With r2SCAN, we obtain for MoSn2 in P6222 a formation energy per atom of 0.22 eV atom⁻¹.
With GFN1-xTB (tight binding), we obtain for hcp Ir in P63/mmc (-2% biaxial strain in the (0001) plane) an energy difference ΔE with respect to the unstrained lattice of 16.45 meV per atom and a mean in-plane normal stress in the tension-positive convention of -9.594 GPa.
Calculations on AuAlSe2 in P3m1 with MACE-MPA-0 (machine-learned potential) yield a formation energy per atom of -0.35 eV atom⁻¹.
With MACE-MPA-0 (machine-learned potential), we obtain for ordered Cd0.5Zn0.5O in P4/nmm (remark: doubtful: it includes the strain energy of another functional's geometry) a formation energy per atom of -0.97 eV atom⁻¹.
Calculations on KMgNiO6I in P312 (+3.6% biaxial strain in the (0001) plane) with LDA+U yield a maximum local spin moment of 1.765 μ_B.
Calculations on ilmenite-type ZnSnO3 in R-3 with r2SCAN yield a mean atomic volume of 11.4 Å³/atom.
Calculations on SnSiGe2 in P-4m2 with GFN1-xTB (tight binding) yield a mean atomic volume of 25.4 Å³/atom.
Calculations on SnTi3S8 in P-4 with GFN1-xTB (tight binding) (remark: doubtful: it relaxed to a cell whose proportions differ from the given one's by over 8%) yield a C13 of 15.84 GPa, a C33 of 37.19 GPa, a C44 of 4.34 GPa, a ν_VRH of 0.355, an aggregate compressional wave velocity VP of 2.873 km/s and a speed of sound (shear waves, polycrystal) of 1.362 km/s.
Calculations on BaMn2Bi2 in I4/mmm (+3.6% biaxial strain in the (100) plane, other dimensions held) with LDA yield a computed band gap of 0.20 eV.
With MACE-MPA-0 (machine-learned potential), we obtain for cesium metaniobate in R3m a total energy with respect to the Amm2 structure of 60.24 meV per atom.
With PBE, we obtain for Li2SnMoO6 in R-3 (-1.5% biaxial strain in the (0001) plane) a computed band gap of 2.50 eV.
Calculations on W2Ag in Fmmm with SCAN yield a D(E) averaged from about 0.2 eV below to about 0.2 eV above EF of 0.674 states/eV per atom and a mean Fermi speed of 5.353 10⁵ m/s.
Calculations on zinc-blende HgSe in F-43m (+4.5% biaxial strain in the (001) plane) with MACE-MPA-0 (machine-learned potential) yield a minimum optical phonon frequency ω_min at the Γ point (imaginary modes negative) of 89.89 cm⁻¹.
With PET-OMat-S (machine-learned potential), we obtain for Ru3Co6Cu5 in P3m1 (-0.5% uniaxial strain along [0001]) a mean atomic volume of 11.9 Å³/atom.
With PBEsol, we obtain for ScInGa2O6 in R3 (R3 order with 75% unlike pairs) a lattice parameter along the a axis of 5.218 Å, a c of 13.92 Å, a ρ of 6.000 g/cm^3 and a ⟨dNN⟩ of 2.005 Å.
With PET-OMat-S (machine-learned potential), we obtain for MgTl2C2 in P-3m1 a minimum optical phonon frequency ω_min at the Γ point (imaginary modes negative) of 35.58 cm⁻¹.